## zinc-blende indium(III) phosphide, point defect Mo<sub>In</sub>, total spin moment of 2 μB in the +1 charge state and 1 μB in the 0 charge state
DFT-HSE06 results
mass-weighted structural difference ΔQ = (Σ m<sub>i</sub> ΔR_i²)^½ between charge states +1 and 0: 1.38 amu^½ Å
largest atomic displacement between the +1 and 0 charge states: 0.04 Å

## (101)-oriented alpha-cristobalite SiO<sub>2</sub> with 4.9 Q3 Si-OH surface sites per nm², band of the C-H stretch of CH bonded to two C and Ru (5 modes per cell) at the reacting site before the step O-Ru(C5H5)* + HCOOH → O-Ru(O2CH)* + CpH (earlier: RuCp2 binds at O-H and loses Cp as CpH), slab model with a cell area of 1.6 nm²
DFT-PBEsol results
mean internuclear distance r of the bonds taking part in the stretch: 1.092 Å